{"compound": "gaseous IrCp(vtms)(CO)⁻", "system": "doublet, anion of: carbonyl(cyclopentadienyl)(vinyltrimethylsilane)iridium", "method": "ωB97X-D3(BJ)", "remark": "the ion is at best metastable", "distance from the Ir centre to the nearest ligand C atom [Å]": 1.816, "maximum centre-to-ligand Ir–C distance [Å]": 3.037, "∠(C–Ir–Cp_cent) [deg]": 131, "C-Ir-vtms angle [degrees]": 109, "Cp-Ir-vtms angle [degrees]": 120}